Simulation summary

Task: estimate the HSE06 result for Pb2SeTe [P4/mmm].
Answer: ΔE vs. Imma order 13.55 meV atom⁻¹

Task: estimate the PBEsol result for SnPtS₄ [Pma2, No. 28].
Answer: ΔE vs. Imma order -14.22 meV atom⁻¹ and direction-averaged hole mass m_h (harmonic mean) 0.869 m_0